Computed values

Q: What does r²SCAN give for orthorhombic SrCuZrS3 (Cmcm)?
A: The plasma energy is 2.14 eV, the root-mean-square Fermi velocity is 3.18 ×10⁵ m/s, the ρλ is 39.5 ×10⁻¹⁶ Ω m², the lowest plasma frequency ω_p is 0.56 eV, the maximum Drude plasma frequency is 3.41 eV and the ρ_0λ along the best axis is 17.0 ×10⁻¹⁶ Ω m².

Q: What does r²SCAN+rVV10 give for NiPdNbTe3 (P21/m)?
A: The plasma energy is 2.09 eV, the root-mean-square Fermi velocity is 2.96 ×10⁵ m/s, the ρλ is 37.4 ×10⁻¹⁶ Ω m², the lowest plasma frequency ω_p is 0.91 eV, the maximum Drude plasma frequency is 3.12 eV and the ρ_0λ along the best axis is 18.7 ×10⁻¹⁶ Ω m².

Task: estimate the r²SCAN result for Ca2NiIr3Ga4 (P-4m2).
Answer: plasma energy 4.02 eV, root-mean-square Fermi velocity 5.67 ×10⁵ m/s, ρλ 17.6 ×10⁻¹⁶ Ω m², lowest plasma frequency ω_p 3.33 eV, maximum Drude plasma frequency 4.32 eV and ρ_0λ along the best axis 15.2 ×10⁻¹⁶ Ω m²

Task: estimate the r²SCAN result for monoclinic CuAu4Ge (C2/m).
Answer: plasma energy 5.98 eV, root-mean-square Fermi velocity 9.13 ×10⁵ m/s, ρλ 13.5 ×10⁻¹⁶ Ω m², lowest plasma frequency ω_p 4.39 eV, maximum Drude plasma frequency 6.82 eV and ρ_0λ along the best axis 10.8 ×10⁻¹⁶ Ω m²

Task: estimate the r²SCAN result for cubic ScNiRhIn (F-43m).
Answer: plasma energy 5.04 eV, root-mean-square Fermi velocity 4.41 ×10⁵ m/s, ρλ 9.93 ×10⁻¹⁶ Ω m² and degree of transport spin polarisation 38 %

Q: What does r²SCAN give for rhombohedral Mg4Rh2Cu (R-3m)?
A: The plasma energy is 4.88 eV, the root-mean-square Fermi velocity is 6.82 ×10⁵ m/s, the ρλ is 15.1 ×10⁻¹⁶ Ω m², the lowest plasma frequency ω_p is 4.51 eV, the maximum Drude plasma frequency is 5.06 eV and the ρ_0λ along the best axis is 14.1 ×10⁻¹⁶ Ω m².

Task: estimate the r²SCAN result for tetragonal Y5Rh2Pd (I4/mcm).
Answer: plasma energy 2.12 eV, root-mean-square Fermi velocity 2.18 ×10⁵ m/s, ρλ 26.0 ×10⁻¹⁶ Ω m², lowest plasma frequency ω_p 1.92 eV, maximum Drude plasma frequency 2.22 eV and ρ_0λ along the best axis 24.0 ×10⁻¹⁶ Ω m²

Q: What does r²SCAN+rVV10 give for tetragonal Ca2BiAs2 (P4/mbm)?
A: The plasma energy is 3.14 eV, the root-mean-square Fermi velocity is 6.16 ×10⁵ m/s, the ρλ is 36.6 ×10⁻¹⁶ Ω m², the lowest plasma frequency ω_p is 2.00 eV, the maximum Drude plasma frequency is 4.64 eV and the ρ_0λ along the best axis is 21.7 ×10⁻¹⁶ Ω m².

Task: estimate the r²SCAN result for monoclinic Ti2V3Al2 (C2/m).
Answer: plasma energy 1.62 eV, root-mean-square Fermi velocity 1.45 ×10⁵ m/s, ρλ 30.3 ×10⁻¹⁶ Ω m², lowest plasma frequency ω_p 1.27 eV, maximum Drude plasma frequency 1.93 eV and ρ_0λ along the best axis 22.1 ×10⁻¹⁶ Ω m²

Task: estimate the r²SCAN+rVV10 result for monoclinic La6SnAs2Se3 (C2/m).
Answer: plasma energy 3.25 eV, root-mean-square Fermi velocity 5.98 ×10⁵ m/s, ρλ 29.2 ×10⁻¹⁶ Ω m², lowest plasma frequency ω_p 3.13 eV, maximum Drude plasma frequency 3.42 eV and ρ_0λ along the best axis 27.9 ×10⁻¹⁶ Ω m²

Q: What does r²SCAN give for orthorhombic Na2B29 (Imm2)?
A: The plasma energy is 1.95 eV, the root-mean-square Fermi velocity is 3.43 ×10⁵ m/s, the ρλ is 46.6 ×10⁻¹⁶ Ω m², the lowest plasma frequency ω_p is 1.51 eV, the maximum Drude plasma frequency is 2.46 eV and the ρ_0λ along the best axis is 32.4 ×10⁻¹⁶ Ω m².

Q: What does r²SCAN+rVV10 give for monoclinic Cs2Pa2USe6 (C2/m)?
A: The plasma energy is 0.43 eV, the root-mean-square Fermi velocity is 1.09 ×10⁵ m/s, the ρλ is 336 ×10⁻¹⁶ Ω m², the lowest plasma frequency ω_p is 0.32 eV, the maximum Drude plasma frequency is 0.53 eV and the ρ_0λ along the best axis is 219 ×10⁻¹⁶ Ω m².

Q: What does r²SCAN give for orthorhombic BaAu2Si2 (Fddd)?
A: The plasma energy is 3.13 eV, the root-mean-square Fermi velocity is 5.62 ×10⁵ m/s, the ρλ is 29.4 ×10⁻¹⁶ Ω m², the lowest plasma frequency ω_p is 2.66 eV, the maximum Drude plasma frequency is 3.37 eV and the ρ_0λ along the best axis is 26.1 ×10⁻¹⁶ Ω m².

Q: What does r²SCAN give for Y3Ni2Al9 (Immm)?
A: The plasma energy is 3.74 eV, the root-mean-square Fermi velocity is 5.12 ×10⁵ m/s, the ρλ is 19.2 ×10⁻¹⁶ Ω m², the lowest plasma frequency ω_p is 2.61 eV, the maximum Drude plasma frequency is 4.22 eV and the ρ_0λ along the best axis is 15.6 ×10⁻¹⁶ Ω m².

Task: estimate the r²SCAN+U result for Ba4SrFe5O15 (P4/mmm).
Answer: plasma energy 2.84 eV, root-mean-square Fermi velocity 5.14 ×10⁵ m/s, ρλ 34.6 ×10⁻¹⁶ Ω m², lowest plasma frequency ω_p 2.05 eV, maximum Drude plasma frequency 3.16 eV and ρ_0λ along the best axis 28.9 ×10⁻¹⁶ Ω m²

Task: estimate the r²SCAN+rVV10 result for Ba2MgAu3Sb4 (P-4m2).
Answer: plasma energy 3.93 eV, root-mean-square Fermi velocity 11.2 ×10⁵ m/s, ρλ 36.9 ×10⁻¹⁶ Ω m², lowest plasma frequency ω_p 0.70 eV, maximum Drude plasma frequency 4.79 eV and ρ_0λ along the best axis 25.0 ×10⁻¹⁶ Ω m²